DFT results

K2PuCl6 in C2/m was studied in r²SCAN, where its magnetic moment per atom equals 0.44 μ_B/atom.
Within r²SCAN, a (11-20) slab of rhombohedral Ga$_5$N$_2$PAs$_2$ in R3m (5.5 Å film) (remark: doubtful: the cell's symmetry or starting geometry may have kept it from a lower structure) is found to have an EA of 4.40 eV.